Computed values

SnGe4C in Imm2, at 3 GPa by HISS → average volume per atom 19.4 Å^3/atom
monoclinic Cd2HgSe2S in #8 by r2SCANh+SOC → average volume per atom 27.6 Å^3/atom
trigonal InGa3P2As2 in #156, at 1 GPa by GFN1-xTB (tight binding) → average volume per atom 23.3 Å^3/atom
tetragonal Ag2CoAl3 in #123 by HISS → average volume per atom 14.7 Å^3/atom